Simulation summary

When substitutional In on the Al or Ga site at the Al0.25Ga0.75N/GaN(0001) heterointerface (2.85×10¹⁴ atoms/cm²) is calculated with r2SCAN, the dopant energy at the interface relative to that in bulk GaN is -0.06 eV, the dopant energy at the interface relative to that in bulk Al0.25Ga0.75N is 0.02 eV, the impurity transfer energy from bulk GaN to bulk Al0.25Ga0.75N is -0.08 eV and the change in the band offsets of Al0.25Ga0.75N relative to GaN is -0.10 eV.
We ran r2SCAN on interfacial phosphorus impurity on germanium lattice sites, NiGe(001) on Ge(001) (1.03×10¹⁴ atoms/cm²) (remark: the contact is strongly strained; the reference site may not be converged; an idealized interface; this method failed its lab check) and found that its interfacial segregation energy (Ge bulk reference) is -1.11 eV, its dopant energy at the interface relative to that in bulk NiGe is -0.26 eV and its partitioning energy (bulk NiGe minus bulk Ge) is -0.85 eV.
When substitutional P on the Ge site at the GeO2/Ge(001) interface (1.55×10¹⁴ atoms/cm²) is calculated with r2SCAN (remark: a nearly equal site gives another shift; an idealized interface; this method failed its lab check), the interfacial segregation energy (Ge bulk reference) is -1.53 eV and the dopant-induced potential step at the GeO2/Ge interface (positive when GeO2 bands rise relative to Ge) is -1.23 eV.
We ran r2SCAN on C impurity on the As site at the Pt(001)/GaAs(001) interface (0.78×10¹⁴ atoms/cm²) (remark: an idealized interface; this method failed its lab check on Si and Ge) and found that its dopant energy at the interface relative to that in bulk GaAs is -0.58 eV and its electron barrier change due to interface doping, ΦBn(doped) − ΦBn(clean) is 0.07 eV.